Calculated properties

| crystal | case | theory | remark | infrared band strength per cell, summed over the two in-plane axes [km/mol] |
|---|---|---|---|---|
| α-cristobalite SiO2(101) with a single-silanol density of 4.9 nm⁻² | band of the O-H stretch of weakly hydrogen-bonded OH bonded to Si (the highest in wavenumber of 3 such; one mode per cell) at the reacting site after the step O-H* + HfCp2Cl2 → O-Hf(C5H5)2Cl* + HCl, simulation cell of 1.6 nm² | GGA-PBEsol | not checked against measurements; the product may have lower forms; rough, from few k-points | 280 |